DFT results

DFT (r2SCAN) run on La5As4Bi (I4/mmm), neutral Bi self-interstitial, 30-atom simulation cell finished: largest shift of a host atom = 2.448 Å
SevenNet-0 (machine-learned potential) run on FeCo3 (R-3m) finished: energy of formation = 0.10 eV per atom
hybrid DFT (HSE06) run on Co2Cu3 (C2/m) finished: net moment = 0.78 μB per atom
r²SCAN50 run on KTeOF3 (P2_1), substitutional Bi impurity at the Te site, 1 out of 4 (remark: doubtful) finished: calculated widest gap near the Fermi level = 7.399 eV
r²SCAN+rVV10 run on Nb3MnS6 (P6_322) finished: density of states within about 0.4 eV of the Fermi level = 0.344 states/eV per atom, spin polarisation near the Fermi level = 47.53 %, largest spin moment on one atom = 4.240 μB
hybrid DFT (HSE06) run on CaTa2O6 (calcium metatantalate) (C2/m), (010) face, film thickness 3.8 Å finished: calculated band gap = 5.01 eV [measured: bulk CaTa2O6 (phase not stated): band gap 4.0 eV]
GAM run on BaMg2Sb2 (C2/c), substitutional As impurity at the Sb site, 1 out of 16 (remark: doubtful: it includes the strain energy of another functional's geometry) finished: substitution energy = -0.27 eV
MACE-MPA-0 (machine-learned potential) run on Ba2CoN2 (C2/m) finished: shear modulus (Hill average) = 13.15 GPa, Young's modulus (Hill average) = 34.79 GPa, Poisson's ratio (Hill average) = 0.323, longitudinal speed of sound in a polycrystal = 3.011 km/s, transverse speed of sound in a polycrystal = 1.539 km/s, elastic Debye temperature = 184.2 K
HSEsol run on A15 Mo3Pt finished: density of states within about 0.4 eV of the Fermi level = 0.820 states/eV per atom
DFT-PBEsol run on Ga3Al3PSb5 (Pmm2), neutral Al vacancy (site 3 of 3), 24-atom cell, from the pure elements (remark: doubtful) finished: defect formation energy = 2.11 eV
DFT (r2SCAN) run on alpha-boron (R-3m), substitutional O impurity (7-fold site), 1 out of 48 finished: net spin moment of the cell = 1 μB, largest spin moment on one atom = 0.198 μB
vdW-DF run on YAlO3 (yttrium orthoaluminate) (Pmc2_1), (010) face, film thickness 11.3 Å finished: electron affinity = 2.32 eV
vdW-DF run on BaLaTi2O6 (P4/mmm), neutral N interstitial defect, 30-atom simulation cell finished: density of states within about 0.4 eV of the Fermi level = 0.248 states/eV per atom
DFT (r2SCAN) run on Ti4C3O (R-3m), neutral Ti vacancy (next to 3 C and 3 O), 32-atom simulation cell finished: density of states within about 0.4 eV of the Fermi level = 0.200 states/eV per atom
DFT-PBEsol run on Y3Au2Zn3, (010)-oriented slab, ca. 10 Å thick, in the ordered crystal's own setting finished: density of states within about 0.2 eV of the Fermi level = 0.901 states/eV per atom
HSE12 run on Cu2AsSe2S(010) surface (Cmc2_1), film thickness 3.7 Å finished: work function = 6.02 eV